Simulation summary

Within GGA-PBEsol, Al4Sb3As (space group P-43m) (remark: doubtful) is found to have a one-third of the trace of the high-frequency dielectric tensor of 11.54, an isotropic average of the lattice thermal conductivity tensor at 300 K of 32.48 W m⁻¹ K⁻¹, a mean phonon thermal conductivity κph at 300 K, excluding phonon-isotope scattering of 33.04 W m⁻¹ K⁻¹ and a directionally averaged long-wavelength refractive index of 3.398.
Within DD-r2SCANH, K2CuIrH6 (space group #164) (+1% biaxial strain parallel to (0001), zero out-of-plane strain) is found to have a theoretical band gap of 4.53 eV.